{"compound": "GeNb16V15O80", "space_group": "Cm, monoclinic", "method": "r2SCAN", "remark": "the magnetic order is undecided", "total magnetic moment per atom [Bohr magnetons per atom]": 0.01}
{"compound": "Fe2Ge3O8", "space_group": "C2/m, monoclinic", "method": "r2SCAN+U", "total magnetic moment per atom [Bohr magnetons per atom]": 0.00}
{"compound": "LiCu2PSe4", "space_group": "I-42m, tetragonal", "method": "r2SCAN+rVV10", "total magnetic moment per atom [Bohr magnetons per atom]": 0.00}
{"compound": "Ge2Cl3F", "space_group": "P-1, triclinic", "method": "r2SCAN+rVV10", "total magnetic moment per atom [Bohr magnetons per atom]": 0.00}
{"compound": "KV3Si2O9", "space_group": "P6_3/mmc, hexagonal", "method": "r2SCAN+U", "total magnetic moment per atom [Bohr magnetons per atom]": 0.00}
{"compound": "Bi7Zn16AlV8O48", "space_group": "P1, triclinic", "method": "r2SCAN", "total magnetic moment per atom [Bohr magnetons per atom]": 0.00}
{"compound": "Zn16Be16Te31Se", "space_group": "Imm2", "method": "HSEsol", "total magnetic moment per atom [Bohr magnetons per atom]": 0.00}
{"compound": "Ta3GeN", "space_group": "Cmcm, orthorhombic", "method": "r2SCAN", "total magnetic moment per atom [Bohr magnetons per atom]": 0.00}
{"compound": "PmMg2Ir", "space_group": "Cmcm", "method": "r2SCAN", "remark": "4f moments left out", "total magnetic moment per atom [Bohr magnetons per atom]": 0.00}
{"compound": "Ag8Cu8Hg7MnGe8S32", "space_group": "I-4, tetragonal", "method": "r2SCANh", "remark": "the magnetic order is undecided", "total magnetic moment per atom [Bohr magnetons per atom]": 0.08}
{"compound": "PtBe8Ge7As16", "space_group": "I-4, tetragonal", "method": "r2SCAN", "total magnetic moment per atom [Bohr magnetons per atom]": 0.00}
{"compound": "Ti5TaC5", "space_group": "Cm", "method": "r2SCAN", "total magnetic moment per atom [Bohr magnetons per atom]": 0.00}